Task: estimate the HSE result for neutral silicon on the gallium site (Si_Ga) in orthorhombic vanadium gallium silicide (V₅Ga₂Si) [Fmmm, No. 69] (32-atom cell).
Answer: mean density of states in a window of roughly ±0.4 eV centred on EF 0.375 states/eV per atom

Q: What does BLYP give for P substituting for N (site 1 of 2) in CaSiN2 [Pna21] (1 in 16) (remark: doubtful: it includes the strain energy of another functional's geometry)?
A: The energy of substitution is 2.7 eV.

Q: What does r²SCAN give for Li substituting for W in hP12-WB2 [P63/mmc] (1 in 16)?
A: The mean density of states in a window of roughly ±0.4 eV centred on EF is 0.249 states/eV per atom.

Q: What does PET-OMat-S (machine-learned potential) give for the (001) surface of tolovkite (IrSbS) [P213] (15.1 Å film)?
A: The surface energy γ is 1.0 J/m².